Calculated properties

Task: estimate the RPBE result for an added P atom in NiSi in Pnma (having taken the site of one Si, which it pushed off) (remark: not checked against measurements; a lower pair with a displaced host atom isn't counted).
Answer: relative formation energy of P (most stable site = 0) under extreme Ni-rich conditions, at which a native defect forms at no energy cost 3.26 eV, relative formation energy of P (most stable site = 0) under extreme Si-rich conditions, at which a native defect forms at no energy cost 1.42 eV and formation energy above that of the most favorable P site, for chemical potentials at the middle of their allowed range 2.32 eV